Formula  Space group  System  Functional  Remark  Electron affinity (EA) [eV]
Bi2SeTe2  R3m  ultrathin sheet, layer number N = 1  PBE+D3(BJ)  doubtful  4.72
ordered Cd0.5Hg0.5S  P3m1  (11-20) surface plane, thickness t = 6.3 Å  HSE06@PBE  -  4.12
NaH  Fm-3m  (110) surface plane, thickness t = 6.8 Å  r²SCAN  -  0.95
In2S3  R-3  (11-20) surface, 12.9 Å film  HSE06  -  5.20
wurtzite MgSe  P63mc  (10-10) surface plane, thickness t = 14.6 Å  HSE06@PBE  -  3.31
Ga2Al2PAs3  R3m  (11-20) surface, 7.9 Å film  LDA  -  4.42
ordered CdS0.8Se0.2  Imm2  (100) surface plane, thickness t = 4.2 Å  GGA-PBEsol  -  3.86
ordered In0.5Ga0.5As  P3m1  (11-20) surface plane, thickness t = 8.4 Å  GGA-PBEsol  -  4.05